First-principles data

| Crystal | Space group | Functional | Result |
|---|---|---|---|
| rhombohedral MnAl3Sb3Se | R3m | HSE06 with independent particles | ion-clamped IPA dielectric constant computed on HSE06 bands 8.32; linear absorption coefficient at a wavelength of 248 nm from HSE06 hybrid-functional bands 133.78 per μm |
| CuAl2AsSe2 | I-4m2 | HSE06 with independent particles | ion-clamped IPA dielectric constant computed on HSE06 bands 6.55; linear absorption coefficient at a wavelength of 248 nm from HSE06 hybrid-functional bands 79.28 per μm |
| LiBiS2 | Pnma | HSE06 with independent particles | ion-clamped IPA dielectric constant computed on HSE06 bands 6.92; linear absorption coefficient at a wavelength of 248 nm from HSE06 hybrid-functional bands 112.75 per μm |
| monoclinic BaNd2MnSeS4 | C2/m | HSE06 with independent particles | ion-clamped IPA dielectric constant computed on HSE06 bands 6.25; linear absorption coefficient at a wavelength of 193 nm from HSE06 hybrid-functional bands 121.07 per μm |
| trigonal NaLiMnTe2 | P3m1 | HSE06 with independent particles | ion-clamped IPA dielectric constant computed on HSE06 bands 5.43; linear absorption coefficient at a wavelength of 248 nm from HSE06 hybrid-functional bands 70.11 per μm |